formula & symmetry & method & shear modulus [GPa] & Young's modulus [GPa] & Poisson ratio & density [g/cm³] & hydrostatic bulk modulus [GPa] & universal anisotropy index & measured \\
\hline
Sr3P & R-3m & r2SCAN+rVV10 & 6.0 & 16.1 & 0.34 & 2.66 & 16.3 & 9.0 & - \\
AgIn$_3$P$_2$Te$_2$ & P$\bar{4}$m2 & r2SCAN+rVV10 & 20.0 & 53.6 & 0.34 & 5.47 & 56.0 & 0.52 & - \\
La$_3$Gd$_5$O$_{12}$ (lanthanum gadolinium oxide) & I2$_1$2$_1$2$_1$ & r2SCAN & 51.7 & 137 & 0.33 & 6.94 & 133 & 0.16 & - \\
C$_{14}$H$_{20}$MnN$_2$O$_{10}$ & P$\bar{1}$ & r2SCAN+rVV10 & 9.4 & 24.7 & 0.31 & 1.75 & 16.8 & 3.3 & - \\
Ta$_5$VC$_6$ (tantalum vanadium carbide) & C2/m & r2SCAN & 224 & 544 & 0.21 & 13.1 & 316 & 0.15 & - \\
Sc-Pt-Ga-Al compound Sc$_3$PtGa$_2$Al$_3$ & P$\bar{6}$2m & r2SCAN & 82.2 & 197 & 0.20 & 5.76 & 110 & 0.15 & - \\
YMnGaO5 & Pbam & r2SCAN+U & 94.7 & 243 & 0.29 & 5.59 & 185 & 0.28 & - \\
CaTiSi$_2$O$_7$ & C2 & r2SCAN & 71.2 & 186 & 0.31 & 3.38 & 155 & 0.49 & - \\
Sr$_4$V$_4$O$_{11}$ (strontium vanadium oxide) & Pm & r2SCAN+U & 79.1 & 200 & 0.27 & 5.13 & 141 & 0.21 & - \\
Sr2GaSbP & P21/m & r2SCAN+rVV10 & 17.4 & 45.0 & 0.29 & 4.42 & 35.1 & 0.30 & - \\
h-boron nitride & - & r2SCAN+rVV10 & 100 & 245 & 0.22 & 2.33 & 35.1 & 72 & Young's modulus = 84 GPa (hexagonal, ceramic), Poisson's ratio = 0.23 (hexagonal), density = 2.2 g/cm³ (hexagonal), bulk modulus = 36.7 GPa (h-BN); BN (cubic, F-43m): shear modulus = 405 GPa (polycrystal, 298 K) \\
Sc-Ir-Au compound ScIrAu$_2$ & P4/mmm & r2SCAN & 68.0 & 181 & 0.33 & 15.8 & 181 & 0.61 & - \\
Ca$_2$Pt$_4$Al$_3$Si (calcium platinum aluminum silicide) & P$\bar{4}$m2 & r2SCAN & 33.8 & 92.9 & 0.37 & 8.86 & 123 & 0.76 & - \\
MgCdTe$_2$ (magnesium cadmium telluride) & Cm & r2SCAN+rVV10 & 13.3 & 35.9 & 0.35 & 4.79 & 40.5 & 0.99 & - \\
ZnAl & P4/nmm & r2SCAN & 42.7 & 111 & 0.30 & 5.06 & 90.9 & 0.22 & - \\
lithium dysprosium tetraphosphate & C2/c & r2SCAN & 38.7 & 96.0 & 0.24 & 3.66 & 60.0 & 0.59 & density = 3.642 g/cm³ (single crystal, 298 K, single-crystal X-ray diffraction) \\